Calculated properties

O vacancy in the vicinity of the a-SiO$_2$/a-La$_2$O$_3$ interface, 6.1 Å into the amorphous La2O3 from interface 1, at a site bonded to 4 La | TASK (remark: one site in one model; the glass itself may hold the carrier; includes a wider rearrangement of the stack; not converged with the cell's size; the same calculation in HSE06 missed its lab check) | transition level above valence band of amorphous La2O3 (+1/0) 4.04 eV
clean rutile TiO$_2$(110), ordered monolayer of the thiol C11H25NS (R-SH → RS* + H*, R = 11-aminoundecyl, H* on a surface anion), 5.23 molecules per nm², 2 per cell | rev-vdW-DF2 (remark: sensitive to the slab's thickness; not every molecule is bonded to the surface; protons moved, so the layer isn't quite the equation's product) | number of gauche bonds in the tails 0 per cell | mean number of bonds to the surface 0.5 per molecule | bond length from the molecule's S to the surface's Ti 2.39 Å
amorphous phase of CaMgSi$_2$O$_6$, one H2O molecule, at one cell's lowest site, centred 2.38 Å from the nearest atom of the undisturbed glass, closest contact H to O 1.68 Å | rev-vdW-DF2 on r2SCAN+rVV10 geometries (remark: not checked against measurements; a learned potential made the glass; bonds of the glass change; for the intact gas, which may also react with the glass) | solution energy (from the free gas, negative if bound) -1.20 eV
pristine m-HfO$_2$($\bar{1}$11) surface, band of the antisymmetric Si-Cl stretch of Cl bonded to Si (one mode per cell) at the reacting site after the step SiCl4 → SiCl3* + Cl*, 1.3 nm² cell | PBEsol (remark: not checked against measurements; the product may have lower forms) | infrared intensity (per cell, field normal to the surface) 6.2 km/mol
InF$_3$(01$\bar{1}$2) slab, ligand transfer F* + BCl3 → Cl* + BFCl2, which hands Cl to a top In atom (originally bonded to 6 F; already with 2 Cl in place of as many F), 1.17 nm² cell | ωB97M-V//r2SCAN+rVV10 (remark: r2SCAN+rVV10 missed its lab check on barriers; the saddle may be that of another motion) | activation barrier (from the adsorbed state) 0.81 eV | transition-state energy (relative to the separated reactants) -0.43 eV | reverse barrier (from the adsorbed state) 1.10 eV
rutile GeO$_2$, N$_{\mathrm{O}}$ center, net spin 1 μB at charge +4 and 0 μB at charge +3, in a metastable form at charge +3 | r2SCAN (remark: it has rearranged away from the named sites; the same atoms are lower as another defect; one charge is never the lowest (negative U); one charge would lose its carrier to a band; such energies were too low in their lab check) | vertical emission energy if radiative (electron capture at charge +4) 1.13 eV | vertical photoionization energy (hole release from charge +4) 1.37 eV
gas-phase reaction Ag(guan) → Ag + guan, guan: N,N'-diisopropyl-2-dimethylamidoguanidinato | a collision-limit estimate on CCSD(T)//PBE0-D3(BJ) (remark: not checked against measurements; the program warned about an electronic state) | log10 of an upper bound on the high-pressure rate constant in s⁻¹ (200 °C) -5.3 | log10 of an upper bound on the high-pressure rate constant in s⁻¹ (300 °C) -1.4 | log10 of an upper bound on the high-pressure rate constant in s⁻¹ (400 °C) 1.3
In_1 on clean RuAl(110) | transition-state theory on rev-vdW-DF2 (remark: the same calculation in r2SCAN+rVV10 missed its lab check on barriers) | rate per path of hopping in the easiest direction (25 °C) 1.6e+07 s⁻¹ | rate per path of hopping in the easiest direction (100 °C) 2e+08 s⁻¹ | rate per path of hopping in the easiest direction (250 °C) 3.3e+09 s⁻¹ | rate per path of hopping in the easiest direction (400 °C) 1.6e+10 s⁻¹
transition state of the gas-phase protolysis Ni(CH2CHCH2)Cp + HBr → NiCpBr + CH3CHCH2, singlet path | ωB97X-D3(BJ) | magnitude of the imaginary frequency 388 cm-1 | Ni-H distance (additional bond between the two reactants) 1.82 Å | Ni-H Mayer bond order (additional bond between the two reactants) 0.18 | total Hirshfeld charge on the first reactant's atoms 0.46 e
amorphous In-Zn mixed oxide with a molar In-to-Zn ratio of 1:2, In atom (neighbours O at 2.11, 2.15, 2.21 and 2.32 Å; H at 1.80 Å; nearest metal Zn at 3.01 Å; 1.8 Å from the defect) at an O vacancy holding two H (charge 0; as two H on metals; the missing O was bonded to 1 In and 3 Zn; nearest metals Zn at 1.9 Å, Zn at 2.0 Å, In at 2.1 Å, Zn at 2.7 Å and Zn at 2.9 Å) | r2SCAN (remark: such values missed their lab check, which had only other elements; a learned potential made the glass) | quadrupole coupling C_Q of ¹¹⁵In -274 MHz | field-gradient asymmetry η 0.41
fivefold-coordinated site on GaF$_3$(01$\bar{1}$2), reaction GaH2* + F* + SiH4(g) → GaH3* + SiH3F(g) at a top Ga atom (originally bonded to 5 F), 2.01 nm² cell | rev-vdW-DF2//r2SCAN+rVV10 (remark: not checked against measurements; a state may be metastable) | reaction energy of the ligand's uptake 0.03 eV
bare SrO-terminated tetragonal SrTiO$_3$(001) after adsorption of 7.4 HBr per nm², removal of one surface atom as SrBr2(g), 1.21 nm² cell | rev-vdW-DF2//r2SCAN+rVV10 (remark: not checked against measurements; a rebuilt layer, which a real surface needn't reach; an upper bound) | removal energy (at the easiest site found, with any ligands taken from the surface) 3.29 eV